Compound	Symmetry	Case	Theory	Lowest optical phonon at the zone centre (negative if imaginary) [cm⁻¹]	Mean electronic relative permittivity	Long-wavelength refractive index (mean over directions)	experimental value
VZn₂AcN₄	I4̄2m, #121	-	r2SCAN meta-GGA	136.3	8.105	2.847	-
matlockite-type BaFCl	-	strained +1.2% in shear between [001] and [110]	r2SCAN+D4	82.40	2.828	1.682	unstrained BaFCl (tetragonal, P4/nmm): refractive index = 1.64 (at 589 nm, single index listed)